Q: What does HSE12s give for platinum-site silver (next to 3 Ca, 3 In, 1 La and 4 Pt) in In₂Pt₄LaCa [P6̄m2, hexagonal] (1 in every 16 substituted)?
A: The density of states within about 0.4 eV of the Fermi energy is 0.377 states/eV per atom.

Task: estimate the DFT-r2SCAN result for Sc4CNS2 [P2/m].
Answer: density of states within about 0.4 eV of the Fermi energy 0.251 states/eV per atom

Q: What does DFT-PBEsol give for HfIrIn [P-62m]?
A: The density of states within about 0.4 eV of the Fermi energy is 0.462 states/eV per atom.

Task: estimate the DFT-PBEsol result for Sn₃In₃Ni₅Rh [Pmm2, orthorhombic].
Answer: density of states within about 0.4 eV of the Fermi energy 0.499 states/eV per atom

Task: estimate the AM05 result for a neutral palladium-site vacancy in PdMoHf₂ [Fm3̄m, cubic] (calculated in a cell of 32 atoms).
Answer: density of states within about 0.4 eV of the Fermi energy 0.633 states/eV per atom

Q: What does rev-vdW-DF2 give for CuLuSi [P6₃/mmc, hexagonal]?
A: The density of states within about 0.4 eV of the Fermi energy is 0.386 states/eV per atom.

Q: What does HISS give for Rh₃Ta [R3̄m, rhombohedral]?
A: The density of states within about 0.4 eV of the Fermi energy is 0.326 states/eV per atom.

Task: estimate the DFT-HSE06 result for As substituting for P in CaRuFeP2 [I-4m2] (1 in 10).
Answer: density of states within about 0.4 eV of the Fermi energy 0.242 states/eV per atom

Task: estimate the DFT (LDA) result for Zn substituting for Ti in Ti2Ag [I4/mmm] (1 in 18).
Answer: density of states within about 0.4 eV of the Fermi energy 0.786 states/eV per atom

Task: estimate the optB88-vdW result for strontium-site indium in CuSrO₂ [Cmcm, orthorhombic] (1 in every 8 substituted).
Answer: density of states within about 0.4 eV of the Fermi energy 0.233 states/eV per atom

Task: estimate the DFT-HSE06 result for manganese-site germanium (6-fold site) in Mn₂FeS₄ [Cm, monoclinic] (1 in every 8 substituted).
Answer: density of states within about 0.4 eV of the Fermi energy 0.079 states/eV per atom, spin polarisation in the vicinity of the Fermi level 3.69 %, net magnetic moment of the simulation cell (spin only) 0.996 μB and largest atomic spin magnetic moment 4.436 μB

Task: estimate the DFT-r2SCAN result for Al₈Fe₄Zr [I4/mmm, tetragonal].
Answer: density of states within about 0.4 eV of the Fermi energy 0.443 states/eV per atom, spin polarisation in the vicinity of the Fermi level -23.71 % and largest atomic spin magnetic moment 1.910 μB

Task: estimate the DFT (LDA) result for ZnIrY [P31m, trigonal].
Answer: density of states within about 0.4 eV of the Fermi energy 0.473 states/eV per atom

Task: estimate the DFT-r2SCAN result for GaIrSc [Pnma, orthorhombic].
Answer: density of states within about 0.4 eV of the Fermi energy 0.503 states/eV per atom

Q: What does DFT-r2SCAN give for a neutral Au-on-Ti antisite in TiPd4Au3 [I4/mmm] (32-atom cell)?
A: The density of states within about 0.4 eV of the Fermi energy is 0.448 states/eV per atom.

Task: estimate the DFT-PBEsol result for a neutral tantalum-site vacancy (site 2 of 5) in NbTa₁₁ [C2/m, monoclinic] (calculated in a cell of 36 atoms).
Answer: density of states within about 0.4 eV of the Fermi energy 1.277 states/eV per atom